Calculated properties

Task: estimate the HSE06 hybrid DFT result for LaNiSiH (P4/nmm).
Answer: calculated band gap E_g 0.00 eV

Q: What does r2SCAN meta-GGA give for Y5IrIn2 (Pnma)?
A: The DOS at the Fermi level is 0.53 per eV per atom.

Task: estimate the r2SCAN meta-GGA result for LaSc5In4 (P4/mmm).
Answer: imaginary part of the interband dielectric function at 3 eV 13 and imaginary part of the interband dielectric function at 5 eV 9.2

Task: estimate the r²SCAN+rVV10 shifted to the HSE06 gap result for Ba2PdPH (P21/m).
Answer: static refractive index n(0) 3.10, optical permittivity ε_opt 9.60, refractive index n (λ = 589 nm) 3.48, long-wavelength refractive-index anisotropy 0.214, Δn at 589 nm 0.340 and direct absorption onset at α = 1 μm⁻¹ 1.11 eV

Q: What does r2SCAN meta-GGA give for Cu2SbSe4 (P-42m)?
A: The ε_1 at 633 nm is 4.5 and the dielectric loss factor ε″ at 633 nm wavelength is 5.7.

Task: estimate the r2SCAN meta-GGA result for WRuZn (P4/nmm).
Answer: G-modulus 110 GPa, Young's modulus E 284 GPa, Poisson's coefficient ν 0.29, mass per unit volume 13.5 g/cm^3, modulus of hydrostatic compression 224 GPa and universal elastic anisotropy index 0.32

Task: estimate the r2SCAN meta-GGA result for LaCu6Ge2 (P4/mmm).
Answer: perceptual lightness L* 81, CIE a* 0.00, yellowness (b*) 7 and C* 7

Task: estimate the r²SCAN+rVV10 result for AgPSe2 (P212121).
Answer: formation energy from the elements -0.03 eV per atom